When an In vacancy near the HfO2/InAs(001) interface with In termination (3.5 Å into the InAs from interface 2, the lower cation-terminated (001) face of InAs against HfO2, at a site bonded to 4 As) is calculated with HISS (remark: one site in one model; shallow levels aren't counted; the defect moves or rebonds away from this site), the lowest-energy charge state over the entire InAs bandgap is 1 e.
We ran r²SCAN on V_As+H near the interface of Al2O3 and In-terminated InAs(001) (depth 2.0 Å in InAs from interface 1, upper cation-terminated InAs(001)/Al2O3 interface) (remark: one site in one model; shallow levels aren't counted; includes a wider rearrangement of the stack; its depth differs with its charge) and found that its lowest-energy charge state over the entire InAs bandgap is 2 e.